Compound & Symmetry & Functional & Remark & Formation energy [eV/atom] \\
\hline
vacancy-ordered double perovskite Cs2TeCl6 & Fm-3m & SCAN & doubtful: it includes the strain energy of another functional's geometry & -1.58 \\
monoclinic VMoS$_3$Se & Pm, #6 & HSE06+D3(BJ) & doubtful: it includes the strain energy of another functional's geometry & -0.95 \\